Computed values

At the DFT-r2SCAN level, a melt-quenched Ti₂ON interlayer about 10 Å thick between bcc Mo(110) electrodes (the lowest in energy of 3 small samples, listed from the bottom up, close-packed rows parallel) (remark: a learned potential made the glass) shows a net Bader charge per unit area of the lower Mo of 0.3 e/nm², a σ_Bader(Ti₂ON) of 1.0 e/nm² and a net Bader charge per unit area of the upper Mo of -1.3 e/nm².

At the r²SCAN+rVV10 level, the bcc Mo(110) / one sheet of graphene / CsCl-type NiAl(110) junction (listed from the bottom up, matched at 19:26:12 surface cells, strained by up to 2.5%, each crystal's close-packed rows turned from the last one's by 5° then 8°, taking the sheet's zigzag rows) (remark: an idealized interface) shows a net Bader charge per unit area of the lower Mo of 4.0 e/nm², a net Bader charge per area of the graphene of -3.9 e/nm² and a net Bader charge per unit area of the upper NiAl of -0.1 e/nm².

According to DFT-r2SCAN, the bcc Mo(110) / 4 atomic planes of bcc Ta(110) / bcc W(110) junction (listed from the bottom up, strained by up to 2.7%, close-packed rows parallel) (remark: an idealized interface) has a net Bader charge per unit area of the lower Mo of -2.3 e/nm², a Q_Bader/A of the Ta of 5.4 e/nm² and a net Bader charge per unit area of the upper W of -3.1 e/nm².

At the DFT-r2SCAN level, the bcc Mo(110) / Os2Al3-type Os2Al3(110) junction (listed from the bottom up, matched at 13:3 surface cells, strained by up to 1.9%, each crystal's close-packed rows turned from the last one's by 2°) (remark: an idealized interface) shows a net Bader charge per unit area of the lower Mo of 0.6 e/nm² and a net Bader charge per unit area of the upper Os₂Al₃ of -0.6 e/nm².

According to DFT-r2SCAN, a melt-quenched MoO₃ interlayer about 7 Å thick between bcc Mo(110) electrodes (the lowest in energy of 3 small samples, listed from the bottom up, close-packed rows parallel) (remark: a learned potential made the glass; the film has reacted with the leads) has a net Bader charge per unit area of the lower Mo of 9.1 e/nm², a σ_Bader(MoO₃) of -18.9 e/nm² and a net Bader charge per unit area of the upper Mo of 9.8 e/nm².

According to DFT-r2SCAN, the bcc Mo(110)/bcc Mo(110) contact with a bcc Ta(110) interlayer 4 atomic planes thick (listed from the bottom up, strained by up to 3.1%, close-packed rows parallel) (remark: an idealized interface) has a net Bader charge per unit area of the lower Mo of -2.3 e/nm², a Q_Bader/A of the Ta of 4.5 e/nm² and a net Bader charge per unit area of the upper Mo of -2.3 e/nm².

According to DFT-r2SCAN, the bcc Mo(110) / about 10 Å of melt-quenched W5Si3 / bcc Mo(110) junction (the lowest in energy of 3 small samples, listed from the bottom up, close-packed rows parallel) (remark: a learned potential made the glass; the film is partly ordered) has a net Bader charge per unit area of the lower Mo of 1.3 e/nm², a σ_Bader(W₅Si₃) of -2.7 e/nm² and a net Bader charge per unit area of the upper Mo of 1.3 e/nm².

According to DFT-r2SCAN, a melt-quenched Ta₃SiN₂ interlayer about 10 Å thick between bcc Mo(110) electrodes (the lowest in energy of 3 small samples, listed from the bottom up, close-packed rows parallel) (remark: a learned potential made the glass) has a net Bader charge per unit area of the lower Mo of 0.7 e/nm², a σ_Bader(Ta₃SiN₂) of -2.7 e/nm² and a net Bader charge per unit area of the upper Mo of 1.9 e/nm².

At the DFT-r2SCAN level, the bcc Mo(001) / Al-terminated θ-CuAl2(001) junction (listed from the bottom up, matched at 4:1 surface cells, strained by up to 2.5%, each crystal's close-packed rows turned from the last one's by 45°) (remark: an idealized interface) shows a net Bader charge per unit area of the lower Mo of -6.2 e/nm² and a net Bader charge per unit area of the upper CuAl₂ of 6.2 e/nm².

According to DFT-r2SCAN, the bcc Mo(110) / about 10 Å of melt-quenched TiN / bcc Mo(110) junction (the lowest in energy of 3 small samples, listed from the bottom up, close-packed rows parallel) (remark: a learned potential made the glass; the film has reacted with the leads) has a net Bader charge per unit area of the lower Mo of 3.9 e/nm², a σ_Bader(TiN) of -5.8 e/nm² and a net Bader charge per unit area of the upper Mo of 1.9 e/nm².

At the DFT-r2SCAN level, the bcc Mo(110) / 4 atomic planes of fcc Ir(111) / bcc Mo(110) junction (listed from the bottom up, matched at 14:15:14 surface cells, strained by up to 1.5%, each crystal's close-packed rows turned from the last one's by 11° then 11°) (remark: an idealized interface) shows a net Bader charge per unit area of the lower Mo of 4.9 e/nm², a Q_Bader/A of the Ir of -9.8 e/nm² and a net Bader charge per unit area of the upper Mo of 4.9 e/nm².

At the DFT-r2SCAN level, the bcc Mo(110) / Ti-terminated C49 TiSi2(010) junction (listed from the bottom up, matched at 9:5 surface cells, strained by up to 1.5%, close-packed rows parallel) (remark: an idealized interface) shows a net Bader charge per unit area of the lower Mo of -0.5 e/nm² and a net Bader charge per unit area of the upper TiSi₂ of 0.5 e/nm².

According to DFT-r2SCAN, the bcc Mo(110) / Si-terminated fluorite CoSi2(111) junction (listed from the bottom up, matched at 15:8 surface cells, strained by up to 2.4%, each crystal's close-packed rows turned from the last one's by 5°) (remark: an idealized interface; a layer is distorted or partly rebuilt) has a net Bader charge per unit area of the lower Mo of 2.6 e/nm² and a net Bader charge per unit area of the upper CoSi₂ of -2.6 e/nm².

According to DFT-r2SCAN, the bcc Mo(110) / 4 atomic planes of fcc Al(111) / bcc Mo(110) junction (listed from the bottom up, strained by up to 2.8%, close-packed rows parallel) (remark: an idealized interface; a layer is distorted or partly rebuilt) has a net Bader charge per unit area of the lower Mo of -6.1 e/nm², a Q_Bader/A of the Al of 12.2 e/nm² and a net Bader charge per unit area of the upper Mo of -6.1 e/nm².